Within r2SCAN meta-GGA, LaEuIr$_{2}$B$_{2}$N$_{2}$ in No. 99 is found to have a d$_{NN}$(B–N) of 1.46 Å, a d$_{NN}$(Ir–B) of 2.23 Å, a d$_{NN}$(Eu–N) of 2.47 Å and a d$_{NN}$(La–N) of 2.48 Å.
K$_{2}$TlSbCl$_{6}$ in No. 146 was studied in r2SCAN+rVV10, where its E(VB) − E(VB−1) equals 1.45 eV.
KNaZrSe$_{3}$ in No. 15 was studied in r2SCAN+rVV10, where its electron effective mass m* equals 1.20 m_e.
Within r2SCAN meta-GGA, LaPd2InGa2 in P-3m1 is found to have a DOS at the Fermi level of 0.57 per eV per atom.
Ba$_{2}$MgAg$_{3}$Sb$_{4}$ in No. 115 was studied in r2SCAN+rVV10, where its shear modulus equals 25.9 GPa, its E equals 67.2 GPa, its Poisson's ratio σ equals 0.30, its ρ$_{calc}$ equals 6.73 g/cc, its bulk modulus B equals 55.5 GPa and its A$_{U}$ equals 0.15.
Within r2SCAN meta-GGA, CaCuAuGa$_{2}$ in No. 119 is found to have an electron occupation of the 3d subshell per copper atom of 9.7, a copper 3d band centre (filled states only, Fermi level at zero) of -3.04 eV, an electron occupation of the 5d subshell per gold atom of 9.6, a gold 5d band centre (filled states only, Fermi level at zero) of -5.25 eV, an electron occupation of the 4s subshell per gallium atom of 1.4 and a gallium 4s band centre (filled states only, Fermi level at zero) of -6.65 eV.
Ag$_{2}$Au in No. 139 was studied in r2SCAN meta-GGA, where its E$_{form}$ equals -0.05 eV per atom.
Within HSE06 hybrid DFT, Sr3CaMn2FeO10 in I4mm is found to have a calculated band gap E$_{g}$ of 0.00 eV.
Within r2SCAN meta-GGA, Sr$_{2}$Ni$_{3}$CuAs$_{4}$ in No. 115 (remark: metallic, and in good metals electrons carry most of the heat) is found to have a ratio of bulk to shear moduli (K/G) of 1.97, a longitudinal sound velocity of 4.87 km s⁻¹, a S-wave velocity V$_{S}$ of 2.68 km s⁻¹, an average acoustic velocity of 2.98 km s⁻¹, a Debye characteristic temperature of 342 K and a minimum lattice thermal conductivity of 0.84 W/(m K).
Eu2AsI in R-3m was studied in r2SCAN+rVV10, where its μ$_{0M}$ equals 1.26 T and its spin polarisation at the Fermi level equals 100 %.
CaCu$_{2}$Si$_{8}$O$_{20}$ in No. 114 was studied in r2SCAN meta-GGA, where its Ca-site V$_{zz}$ equals -0.95 ×10²¹ V/m², its asymmetry parameter of the electric field gradient at Ca equals 0.00, its magnitude of e²qQ/h at the Ca site equals 0.942 MHz, its highest NQR transition frequency for Ca equals 0.202 MHz, its Cu-site V$_{zz}$ equals -14.6 ×10²¹ V/m² and its asymmetry parameter of the electric field gradient at Cu equals 0.15.
CuPd$_{4}$Se$_{8}$ in No. 166 was studied in r2SCAN meta-GGA, where its bare intraband plasma frequency ħω_p equals 3.02 eV, its lowest principal unscreened plasma frequency equals 2.69 eV, its lowest plasmon energy ħω_pl equals 19.14 eV, its −ε$_{1}$/ε$_{2}$ at 633 nm equals 0.16, its solar absorptance at zero transmittance equals 44 % and its T$_{lum}$ (film thickness 10 nm) equals 25 %.
VCrMnSi in No. 216 was studied in r2SCAN meta-GGA, where its average volume per atom equals 11.8 A^3/atom.
Rb$_{2}$NaAgF$_{6}$ in No. 225 was studied in r2SCAN meta-GGA, where its average Rb Bader charge equals 0.91 e, its average Na Bader charge equals 0.90 e, its average Ag Bader charge equals 1.56 e and its average F Bader charge equals -0.72 e.
CsSrCo$_{2}$Br$_{8}$ in No. 2 was studied in HSE06 hybrid DFT, where its highest Co on-site moment magnitude within atom-centered spheres equals 2.63 μ_B and its highest Br on-site moment magnitude within atom-centered spheres equals 0.33 μ_B.
Within r2SCAN meta-GGA, Sc$_{3}$Ru$_{3}$AsP$_{2}$ in No. 189 is found to have an average volume of scandium atoms by Bader partitioning of 10.1 Å³, an average volume of ruthenium atoms by Bader partitioning of 18.0 Å³, an average volume of arsenic atoms by Bader partitioning of 15.4 Å³ and an average volume of phosphorus atoms by Bader partitioning of 19.4 Å³.